DFT (r2SCAN) gives an isolated Te solute atom in BaNb4O6 (P4/mmm, no. 123) (remark: it replaces O) a heat of solution at saturation of 5.65 eV and a change of volume of 24.7 Å³ per solute atom.
DFT (r2SCAN) gives the (100) surface of Li3NbO4 (I-43m) (ending in Li3O3 over NbO, from the bulk band edges) an electron affinity of 2.10 eV.